Calculated properties

hydroxylated α-cristobalite SiO₂(101) (single silanols, 4.9 OH/nm²), reaction O-H* + SiH2I2 → O-SiHI2* + H2 (first ligand exchange), calculated in a cell of 1.63 square nanometers / r2SCAN+rVV10 / slab HOMO energy vs. vacuum after reaction (any gas-phase product removed): -7.06 eV / E_LUMO of the reacted slab vs. vacuum (any gas-phase product removed): -2.13 eV / Δμ_z per cell (z outward, surface after the step minus surface before, any gaseous product removed): 0.20 e Å
Si(100)-2×1 slab with the dangling bond of every dimer atom saturated by one H, reaction Si-H* + SiH4 → Si-SiH3* + H2 (ligand exchange on a hydrogen-ended surface), calculated in a cell of 1.18 square nanometers / r2SCAN+rVV10 (remark: its k-points omit Γ, so the gap may be too wide) / highest occupied level of the slab relative to the vacuum level before the reaction: -5.26 eV / lowest unoccupied eigenvalue of the slab prior to the step (E_vac = 0): -3.56 eV / slab HOMO energy vs. vacuum after reaction (any gas-phase product removed): -5.27 eV
β-Si₃N₄(0001) with OH and NH coverages of 6.0 and 6.0 nm⁻², etch step (*N)2(*NH)SiF + HF(g) + NH3(g) → (*N)(*NH)SiF2 + *NH + NH3(g) (HF breaking the Si-N back bond (to *N), with NH3 as the proton's relay), computational cell spanning 1.50 nm² in the surface plane / r2SCAN+rVV10 (remark: one edge is a state of the slab's back; the surface is metastable, as it has a lower form) / highest occupied level of the slab relative to the vacuum level before reaction: -6.56 eV / vacuum-referenced lowest unoccupied eigenvalue of the slab prior to the step: -1.94 eV / slab HOMO energy vs. vacuum after reaction, with any gas-phase product removed: -6.57 eV / slab LUMO energy vs. vacuum after reaction, with any gas-phase product removed: -1.93 eV
H-covered Si(001)-2×1, reaction GeH3SiH3(g) + H* → GeH3* + SiH4(g) (exchange with a surface group; the molecule's Ge atom gives one of its own H atoms to the leaving group, and takes the surface's) at a surface Ge atom next to Ge, 2.36 nm² cell / r2SCAN+rVV10 (remark: its k-points omit Γ, so the gap may be too wide) / highest occupied level of the slab relative to the vacuum level before the reaction: -5.38 eV / lowest unoccupied eigenvalue of the slab prior to the step (E_vac = 0): -3.39 eV / slab HOMO energy vs. vacuum after reaction (any gas-phase product removed): -5.37 eV / E_LUMO of the reacted slab vs. vacuum (any gas-phase product removed): -3.38 eV